## the gas-phase ion-pair formation e⁻ + GeCl3(NEtMe) → GeCl2(NEtMe)⁺ + Cl⁻ + e⁻
PBE0-D3(BJ)//ωB97X-D3(BJ) results
remark: not checked against measurements
Eth (thermochemical, 0 K): 7.50 eV

## the gas-phase dissociative electron attachment e⁻ + InCl2(OtBu) → InCl2⁻ + OtBu
r2SCAN-D4//ωB97X-D3(BJ) results
remark: not checked against measurements
Eth (thermochemical, 0 K): -0.37 eV

## gas-phase dissociative ionization e⁻ + SiCpMe3 → SiMe3⁺ + Cp + 2 e⁻
r2SCAN-D4//ωB97X-D3(BJ) results
remark: not checked against measurements
Eth (thermochemical, 0 K): 9.26 eV

## appearance of Ru⁺ from gas-phase RuI under electron impact (co-products: I + 2 e⁻)
PBE0-D3(BJ)//ωB97X-D3(BJ) results
remark: not checked against measurements; includes a large, rough spin-orbit shift; an atom's spin-orbit lowering may be too small
Eth (thermochemical, 0 K): 9.89 eV

## the gas-phase dissociative electron attachment e⁻ + MoO2Me → MoO2⁻ + CH3
CCSD(T)//ωB97X-D3(BJ) results
remark: not checked against measurements; some of this molecule's thresholds have a large triples correction
Eth (thermochemical, 0 K): 0.95 eV

## gas-phase dissociative electron attachment e⁻ + HfCl3(SMe) → HfCl3⁻ + SMe
ωB97M-V//ωB97X-D3(BJ) results
remark: not checked against measurements
Eth (thermochemical, 0 K): 2.52 eV

## gas-phase dissociative ionization e⁻ + AlMe3(OH2) → AlMe3 + H2O⁺ + 2 e⁻
r2SCAN-D4//ωB97X-D3(BJ) results
remark: not checked against measurements
Eth (thermochemical, 0 K): 13.05 eV

## process GaOCl(g) + e⁻ → GaO(g) + Cl⁺(g) + 2e⁻
B2GP-PLYP-D3(BJ)//ωB97X-D3(BJ) results
remark: not checked against measurements
Eth (thermochemical, 0 K): 16.78 eV

## dipolar dissociation (DD) channel e⁻ + SnH2(NH2)2 → [NH2]⁻ + [SnH2(NH2)]⁺ + e⁻ (gas phase)
r2SCAN-D4//ωB97X-D3(BJ) results
remark: not checked against measurements
Eth (thermochemical, 0 K): 9.37 eV

## the gas-phase dissociative ionization e⁻ + MoCpMe(CO) → MoMe(CO) + Cp⁺ + 2 e⁻
r2SCAN-D4//ωB97X-D3(BJ) results
remark: not checked against measurements; a ground state's spin is unsure
Eth (thermochemical, 0 K): 12.01 eV

## gas-phase ion-pair formation e⁻ + CH2NMe2 → NMe2⁺ + CH2⁻ + e⁻, parent molecule: dimethylaminomethyl radical
ωB97M-V//ωB97X-D3(BJ) results
remark: not checked against measurements; a ground state's spin is unsure; the ion is taken intact, though it has a lower isomer
Eth (thermochemical, 0 K): 12.30 eV

## gas-phase ion-pair formation e⁻ + SnMe(OMe)2 → SnMe(OMe)⁻ + OCH3⁺ (rearranged) + e⁻
r2SCAN-D4//ωB97X-D3(BJ) results
remark: not checked against measurements
Eth (thermochemical, 0 K): 8.48 eV